Calculated properties

When an ordered monolayer of the alcohol C8H18O (R-OH → RO* + ½ H2, R = octyl) on pristine Au(111) (3.92 × 10¹⁴ molecules/cm², 2 per cell) is calculated with rev-vdW-DF2 (remark: this kind of calculation missed its lab check; without the herringbone reconstruction), the monolayer thickness (from the uncoated surface's top atom to the molecules', not counting H) is 8.5 Å.
We ran PBEsol on HSE06 geometries on F on O's site next to F on O's site in rutile TiO2 [P42/mnm] (charge +1, spin 1/2, about C1 symmetry, nucleus: F with 3 Ti at 2.12 to 2.14 Å, part of the defect, 4.06 Å from the atom with the most spin) (remark: this charge is never the stable one; in a test radical the isotropic part was over 25% off the all-electron value) and found that its isotropic ¹⁹F hyperfine coupling a is -0.04 MHz and its axial ¹⁹F hyperfine coupling b (A∥ = a + 2b) is 0.46 MHz.
When a pair made of a substitutional Al impurity at the La site and a substitutional Zr impurity at the La site in A-lanthanum oxide (charge -1, C1 symmetry, atom: the defect's Al, with 4 O, 1 Zr and 1 La as neighbours) is calculated with r2SCAN, the on-site force constant (stiffest axis, with all other atoms held) is 28.9 eV/Å², the on-site force constant (middle axis, with all other atoms held) is 26.0 eV/Å² and the on-site force constant (softest axis, with all other atoms held) is 18.9 eV/Å².
When CH3OH* → CH2OH* + H* on Mo(110) precovered with 5.3 Cl/nm² (supercell area of 1.12 nm²) is calculated with harmonic transition-state theory on RPBE//rev-vdW-DF2 (remark: the barrier may be too high, as the path starts above the reactants' lowest state; any barrier to entering the layer is left out), the log10 of the reaction probability per collision from the gas (300 °C, if the layer doesn't block it) is -13.6.